Q: What does OFR2 give for the (100) surface of Al4IrNi2Pt (I4mm, #107) (film thickness 8.1 Å)?
A: The work function is 4.9 eV.

Q: What does DFT-r2SCAN give for the (11-20) surface of GaLaPd2 (P63/mmc, #194) (film thickness 11.0 Å)?
A: The work function is 3.5 eV.

Q: What does DFT-HSE06 give for the (001) surface of CoSn4 (I41/acd) (5.8 Å film)?
A: The work function is 4.2 eV.

Q: What does optB86b-vdW give for the (0001) surface of In3Ir2 (P-3m1, #164) (film thickness 22.0 Å)?
A: The work function is 4.4 eV.

Task: estimate the r²SCAN+SOC result for the (11-20) surface of Se2SnTa (P-6m2, #187) (film thickness 6.8 Å).
Answer: work function 4.4 eV

Q: What does HSE12s give for the (101) surface of ScTe2Y2 (P4/mbm, #127) (film thickness 12.4 Å)?
A: The work function is 3.2 eV.

Task: estimate the DFT-r2SCAN result for the (110) surface of TiPt2Al (P4/mmm) (4.0 Å film).
Answer: work function 4.6 eV

Q: What does DFT-PBEsol give for the (100) surface of SrPdSb (I41md) (9.0 Å film)?
A: The work function is 3.5 eV.

Q: What does DFT-r2SCAN give for the (10-10) surface of CoRh2 (P-3m1, #164) (film thickness 6.8 Å)?
A: The work function is 4.7 eV.

Q: What does DFT (LDA) give for the (111) surface of OSn2Ti6 (Fm-3m, #225) (film thickness 9.5 Å)?
A: The work function is 4.1 eV.

Q: What does DFT-r2SCAN give for the (11-20) surface of Ag4Al3 (R3m) (7.3 Å film)?
A: The work function is 4.3 eV.

Q: What does DFT (LDA) give for the (110) surface of BaCa4Zn (P4/mmm, #123) (film thickness 10.8 Å)?
A: The work function is 2.8 eV.